Q: What does ωB97X-D3(BJ) give for gaseous SbFCl⁻ (singlet, anion of: chlorofluoroantimony) (remark: a ground state's spin is unsure)?
A: The Hirshfeld charge on the Sb atom is -0.27 e, the Hirshfeld charge on the F atom is -0.35 e and the Hirshfeld charge on the Cl atom is -0.38 e.

Q: What does ωB97X-D3(BJ) give for gaseous SbHBr (name: bromohydridoantimony)?
A: The Hirshfeld charge on the Sb atom is 0.22 e, the Hirshfeld charge on the H atom is -0.06 e, the Hirshfeld charge on the Br atom is -0.17 e, the Hirshfeld spin population on the Sb atom is 0.89, the Hirshfeld spin population on the H atom is 0.02 and the Hirshfeld spin population on the Br atom is 0.09.

Task: estimate the ωB97X-D3(BJ) result for gaseous SbCl2(NCO)⁻ (doublet, anion of: dichloro(isocyanato)antimony).
Answer: Hirshfeld charge on the Sb atom 0.29 e, least positive Hirshfeld charge on one Cl atom -0.45 e, most positive Hirshfeld charge on one Cl atom -0.44 e, Hirshfeld charge on the isocyanato ligand -0.40 e, Hirshfeld spin population on the Sb atom 0.81 and lowest Hirshfeld spin population on one Cl atom 0.05

Task: estimate the ωB97X-D3(BJ) result for gaseous Sb(NMe2)2 (name: bis(dimethylamido)antimony).
Answer: Hirshfeld charge on the Sb atom 0.26 e, Hirshfeld charge on each dimethylamido ligand -0.13 e, Hirshfeld spin population on the Sb atom 0.76 and Hirshfeld spin population on each dimethylamido ligand 0.12

Q: What does ωB97X-D3(BJ) give for gaseous SbO2(OH) (name: hydroxodioxoantimony)?
A: The Hirshfeld charge on the Sb atom is 0.90 e, the Hirshfeld charge on each lone O on the central Sb is -0.39 e and the Hirshfeld charge on the hydroxo ligand is -0.11 e.